First-principles data

Within vdW-DF, ZnZrCSe (P3m1) is found to have a CBM effective mass of 1.08 m_0.
MgSb$_2$O$_6$ (Cmmm) was studied in PBE (remark: doubtful: the gap is so narrow that the bands may be inverted), where its CBM effective mass equals 0.20 m_0.
Within PBE, Li$_2$MgNb$_2$O$_7$ (I4/mmm) is found to have a CBM effective mass of 0.44 m_0.
Within r2SCAN, LuGa$_2$AlSe$_6$ (R3) is found to have a CBM effective mass of 0.12 m_0.
BaSrIn$_2$O$_5$ (Cc) (+1.5% [100] uniaxial strain) was studied in PBE, where its CBM effective mass equals 0.27 m_0.
Within PBEsol, a 2D sheet of Bi$_2$Te$_2$Se (biaxial strain ε$_∥$ = -0.8%) is found to have a CBM effective mass of 0.09 m_0.
AlGa$_3$O$_6$ (R3) (+1.6% biaxial strain parallel to (10-10)) was studied in PBE+D3, where its CBM effective mass equals 0.26 m_0.
Within revPBE+D3(BJ), Sn$_3$GeSi$_2$N$_8$ (Pm) is found to have a CBM effective mass of 0.24 m_0.
Ga2AlP3 (I-4m2) was studied in rSCAN (remark: doubtful), where its CBM effective mass equals 0.37 m_0.
Within PBE+D3(BJ), CdSnS2 (R3m) (+1.5% uniaxial strain along [1-100], other dimensions held) is found to have a CBM effective mass of 0.66 m_0.
Within SCAN, AlBP$_2$ (P3m1) is found to have a CBM effective mass of 0.42 m_0.
Within PBEsol, InAlO$_3$ (C2/m) (+4.5% [001] uniaxial strain) is found to have a CBM effective mass of 0.28 m_0.
Within r2SCAN, SrAl2TiO6 (I-42m) is found to have a CBM effective mass of 1.43 m_0.
Within r2SCAN, ScPbPI$_2$ (P-6m2) is found to have a CBM effective mass of 0.90 m_0.
GaAl$_7$N$_8$ (Cm) (P = 2.5 GPa) was studied in PBEsol, where its CBM effective mass equals 0.30 m_0.
21R-SiC (R3m) (under biaxial strain of +2% in the (0001) plane, other dimensions fixed) was studied in RPBE, where its CBM effective mass equals 0.43 m_0. Measurements on unstrained SiC (phase not stated) find an electron mass of 0.6 m_e (mean value).
ScInAlN$_3$ (C2/m) (-1.2% biaxial strain parallel to (100)) was studied in LDA, where its CBM effective mass equals 0.76 m_0.
InAgCs2Cl6 double perovskite (Fm-3m) (+4.5% biaxial strain in the (001) plane, other dimensions held) was studied in PBE, where its CBM effective mass equals 0.39 m_0.
Within r²SCAN+D4, a sheet of Sb2Te3 is found to have a CBM effective mass of 0.11 m_0.
HfZr$_3$O$_8$ (Cmmm) was studied in PBEsol (remark: doubtful), where its CBM effective mass equals 0.82 m_0.
GaAlSb2 (P3m1) was studied in r²SCAN+D3(BJ), where its CBM effective mass equals 0.07 m_0.
Within PBE+D3(BJ), AuInCl$_4$ (C2/m) (P = 1 GPa) is found to have a CBM effective mass of 0.41 m_0.
SrPbHf2O6 (P4/mmm) (on the lattice of SrPbTi2O6) was studied in r2SCAN (remark: doubtful), where its CBM effective mass equals 0.80 m_0.
matlockite-type SrFCl was studied in rev-vdW-DF2, where its CBM effective mass equals 0.55 m_0.